Calculated properties

Formula & System & Functional & Remark & Forward barrier from the beginning of the reaction path [eV] & Reverse activation barrier measured from the adsorbed final state [eV] \\
\hline
otherwise bare InN(10$\bar{1}$0) & reaction In(CH3)2* + H* → InCH3* + CH4(g) (elimination from an adsorbed fragment; the group's CH3 leaves with the other site's H) at two bonded surface atoms (In-H and N-In(CH3)2), 1.61 nm² cell & RPBE//r2SCAN+rVV10 & not checked against measurements; a lower path may exist; the surface rearranged as it relaxed & 1.35 & 1.83 \\